{"compound": "CsNaZn2P2", "space_group": "P-3m1", "method": "vdW-DF3-opt2", "mean atomic volume [A^3/atom]": 23.6}
{"compound": "AsBa2Ga2P3Sr", "space_group": "#8", "method": "DFT (PBEsol)", "mean atomic volume [A^3/atom]": 25.6}